First-principles data

compound  system  method  remark  segregation energy from the film's middle (negative if favorable) [eV per Al]
slab model of the antipolar orthorhombic Pbca HfO2 (001) surface (free-standing, 6 cation layers)  Miller indices referred to the 10.0 × 5.2 × 5.0 Å cell, unpassivated, 1 Al_Hf + 1 H_i per 52 Å² surface cell, dopants in the outermost cation layer  r²SCAN+rVV10  this method missed its lab check  -2.208
a free-standing (010) film of 6 cation layers cut from polar orthorhombic (Pca21) ZrO2  polar axis c, 2×1 cell, bare, doped with 1 Al for Zr and 1 interstitial H per 54 Å² cell, dopants in the outermost cation layer  PBEsol on r²SCAN+rVV10 geometries  the same calculation in r2SCAN+rVV10 missed its lab check  -1.070